Computed values

BEEF-vdW run on CoTeBr (Pmmn), neutral Br_Te defect, 24-site supercell, all Δμ = 0 relative to the elemental phases (remark: doubtful: it includes the strain energy of another functional's geometry) finished: energy of formation = 0.1 eV
HISS run on SrMgBiI (R-3m), sheet, 2 layers finished: CBM depth below vacuum = 3.4 eV
optPBE-vdW run on PtPd4Cu4 (1 0 0) (I4/mmm), 8.0 Å thick finished: work function φ = 5.0 eV
DFT-PBEsol run on Ti3MoPt (0 0 1) (Cmcm), 8.8 Å thick finished: electronic DOS in a window of about ±0.2 eV centered on the Fermi energy = 0.797 states/eV per atom